PBEsol run on rock-salt InP finished: average DOS within approximately ±0.2 eV of the Fermi level = 0.524 states/eV per atom, average Fermi velocity = 7.514 10⁵ m/s
WC run on VS2, sheet finished: average DOS within approximately ±0.2 eV of the Fermi level = 0.771 states/eV per atom
LDA run on ZrTa3Si4 [Pmm2] finished: average DOS within approximately ±0.2 eV of the Fermi level = 0.477 states/eV per atom
PBEsol run on Au2AlSn [P-6m2] finished: average DOS within approximately ±0.2 eV of the Fermi level = 0.275 states/eV per atom, average Fermi velocity = 11.20 10⁵ m/s
LDA run on Nb₂W [Fmmm] finished: average DOS within approximately ±0.2 eV of the Fermi level = 0.882 states/eV per atom, average Fermi velocity = 5.814 10⁵ m/s
PBEsol run on Ni₃CuAl₄ [P4/mmm], -1.5% [001] uniaxial strain finished: average DOS within approximately ±0.2 eV of the Fermi level = 0.312 states/eV per atom, ΔE vs. the undeformed cell = 1.473 meV/atom, applied uniaxial stress (σ > 0 for tension) = -2.059 GPa
PBE run on Sn2Si3CGe4 [R3m] (remark: doubtful) finished: average DOS within approximately ±0.2 eV of the Fermi level = 0.153 states/eV per atom
PBE run on W2PtNi [Pmmm], +1.5% biaxial strain in the (001) plane finished: average DOS within approximately ±0.2 eV of the Fermi level = 0.826 states/eV per atom, average Fermi velocity = 3.476 10⁵ m/s, average in-plane stress (σ_xx + σ_yy)/2 (tensile > 0) = 8.180 GPa